Within PBEsol, a 2D sheet of WTeO₆ (remark: doubtful) is found to have an E_vac − E_F of 9.54 eV. A 2D sheet of ZrNbS₂Te₂ (biaxial in-plane strain ε = +2.4%) was studied in r2SCAN, where its E_vac − E_F equals 4.94 eV. Within LDA+SOC, a 2D sheet of HfSTe (biaxial in-plane strain ε = +1.2%) is found to have an E_vac − E_F of 4.89 eV. A 2D sheet of tantalum tungsten sulfide (TaWS₄) (biaxial in-plane strain ε = +4.5%) was studied in PBE, where its E_vac − E_F equals 5.95 eV.